crystal & symmetry & case & functional & mean nearest-neighbour distance [Å] & slab thickness between the outermost nuclei [Å] & smallest interatomic separation [Å] \\
\hline
As2 Cs1 Na1 Pt1 & Cmcm, #63 & (100) surface plane, 10.2 Å film & DFT-HSE06 & 2.742 & 10.03 & 2.417 \\